Computed values

Crystal, Symmetry, Case, Theory, Result
cubic Au2PdSn, #225, -, MACE-MPA-0 (machine-learned potential), lowest Γ-point phonon frequency excluding acoustic modes (imaginary reported as negative) 81.29 cm-1
Cu2MnGaSe4, I-4, "+1.6% biaxial strain in the (001) plane, other dimensions held", PBE, magnetic moment per atom 0.50 μ_B/atom